Computed values

[PBEsol] Si: the Si(001) surface with 1 B, 2 P and 1 H added, structure ad3d8c: ΔE vs. initial structure = -2.12 eV
[r2SCAN] AlN: AlN with 1 Ge, 1 O and 1 H added, and 1 Al and 2 N removed, structure 2397bd: ΔE vs. initial structure = -3.20 eV
[r2SCAN] HfO2: monoclinic HfO2 with 2 F and 1 Ti added, and 1 Hf and 1 O removed, structure abe538: ΔE vs. initial structure = -0.31 eV
[PBEsol] SiO2: α-quartz with 3 C added, structure 5b93e0: ΔE vs. initial structure = -1.14 eV
[PBEsol] Al2O3: the α-Al2O3(0001) surface with 2 Al and 2 F added, and 1 O removed, structure fea14a: ΔE vs. initial structure = 0.09 eV
[PBEsol] SiC: 4H-SiC with 2 Cl and 1 H added, in charge state +2, structure 891754: ΔE vs. initial structure = -1.16 eV
[r2SCAN] WSe2: monolayer WSe2 with 2 O and 1 H added, and 1 Se removed, structure e1ad35: ΔE vs. initial structure = 0.56 eV